DFT (r2SCAN) gives Re diffusion along the coincidence interface of Ru(0001) with Ti-terminated TiN(111) (matched at 16:13 surface cells, rotated by 13.9°, TiN strained by 0.3% and 0.3%) (remark: this method missed its lab check; an idealized interface) a ΔE for moving the solute from its most stable bulk Ru site to the segregation site (negative = downhill) of -0.06 eV.